Calculated properties

| Crystal | Theory | Remark | Thermodynamic threshold (T = 0 K) [eV] |
|---|---|---|---|
| gas-phase ion-pair dissociation e⁻ + FeCl(CO)2 → Fe(CO)2⁺ + Cl⁻ + e⁻ | PBE0-D3(BJ)//ωB97X-D3(BJ) | not checked against measurements; a ground state's spin is unsure | 7.12 |